{"compound": "HfZrO4", "space_group": "Pc", "system": "W on Hf's site next to interstitial H, polar orthorhombic phase, Hf and Zr in alternate (001) planes, charge -2, spin 1/2, about C1 symmetry, nucleus: Zr with 7 O at 2.03 to 2.35 Å, 3.76 Å from the atom with the most spin", "method": "DFT-HSE06", "remark": "hardly checked against measurements for such a metal; the isotropic part is numerically unsure by about 3 MHz; the isotropic part lacks core polarization", "isotropic ⁹¹Zr HFCC [MHz]": -8.00}
{"compound": "monoclinic zirconium dioxide", "system": "aluminum incorporated on the zirconium sublattice next to a hydrogen interstitial defect, charge -1, spin 1/2, about C1 symmetry, nucleus: Zr with 7 O at 2.07 to 2.32 Å, 3.32 Å from the atom with the most spin", "method": "PBEsol on HSE06 geometries", "remark": "hardly checked against measurements for such a metal; this charge is never the stable one; much of the isotropic part may be the PAW potential's error; the isotropic part is numerically unsure by about 3 MHz; the orbital term is left out, and may be large; the isotropic part lacks core polarization", "isotropic ⁹¹Zr HFCC [MHz]": 12.9}
{"compound": "α-quartz SiO2", "space_group": "P3221", "system": "Zr on Si's site next to interstitial Li, charge 0, spin 1/2, about C2 symmetry, nucleus: Zr with 4 O at 1.95 to 2.08 Å, part of the defect and with the most spin", "method": "PBEsol on HSE06 geometries", "remark": "hardly checked against measurements for such a metal; much of the isotropic part may be the PAW potential's error; the isotropic part is numerically unsure by about 3 MHz; the orbital term is left out, and may be large; the isotropic part lacks core polarization", "isotropic ⁹¹Zr HFCC [MHz]": -302}
{"compound": "zircon (ZrSiO4)", "system": "phosphorus incorporated on the silicon sublattice next to a zirconium monovacancy, charge 0, spin 1/2, about C1 symmetry, nucleus: Zr with 8 O at 2.12 to 2.28 Å, 4.22 Å from the atom with the most spin", "method": "r2SCAN on HSE06 geometries", "remark": "this charge is never the stable one; the isotropic part is numerically unsure by about 3 MHz; the isotropic part lacks core polarization; in a test radical the isotropic part was over 25% off the all-electron value", "isotropic ⁹¹Zr HFCC [MHz]": 0.69}
{"compound": "cubic yttria", "space_group": "Ia-3", "system": "silicon incorporated on the yttrium sublattice next to zirconium incorporated on the yttrium sublattice, charge +1, spin 1/2, on the Y site with 6 O at a mean 2.28 Å and the Y site with 6 O at a mean 2.28 Å, about C1 symmetry, nucleus: Zr with 6 O at 2.05 to 2.76 Å, part of the defect and with the most spin", "method": "DFT-HSE06", "remark": "hardly checked against measurements for such a metal; this charge is never the stable one; much of the isotropic part may be the PAW potential's error; the isotropic part is numerically unsure by about 3 MHz; the orbital term is left out, and may be large; the isotropic part lacks core polarization", "isotropic ⁹¹Zr HFCC [MHz]": -135}
{"compound": "HfO2", "space_group": "Pca21", "system": "Zr on Hf's site next to interstitial O, charge +1, spin 1/2, about C1 symmetry, nucleus: Zr with 8 O at 2.05 to 2.30 Å, part of the defect, 2.2 Å from the atom with the most spin", "method": "DFT-HSE06", "remark": "this charge is never the stable one; the isotropic part is numerically unsure by about 3 MHz; the electron may be partly the host's own; the isotropic part lacks core polarization", "isotropic ⁹¹Zr HFCC [MHz]": 5.27}
{"compound": "aluminum nitride (AlN)", "system": "zirconium incorporated on the aluminum sublattice, charge -1, spin 1, about C3v symmetry, nucleus: Zr with 5 N at 2.14 to 2.66 Å, part of the defect and with the most spin", "method": "r2SCAN on HSE06 geometries", "remark": "hardly checked against measurements for such a metal; much of the isotropic part may be the PAW potential's error; the isotropic part is numerically unsure by about 3 MHz; the orbital term is left out, and may be large; the isotropic part lacks core polarization; in a test radical the isotropic part was over 25% off the all-electron value", "isotropic ⁹¹Zr HFCC [MHz]": 60.1}
{"compound": "alpha-aluminum oxide", "system": "fluorine incorporated on the oxygen sublattice next to zirconium incorporated on the aluminum sublattice, charge -1, spin 1/2, about C1 symmetry, nucleus: Zr with 5 O at 2.06 to 2.37 Å and 1 F at 2.11 Å, part of the defect and with the most spin", "method": "DFT-HSE06", "remark": "hardly checked against measurements for such a metal; much of the isotropic part may be the PAW potential's error; the isotropic part is numerically unsure by about 3 MHz; the orbital term is left out, and may be large; the isotropic part lacks core polarization", "isotropic ⁹¹Zr HFCC [MHz]": 38.6}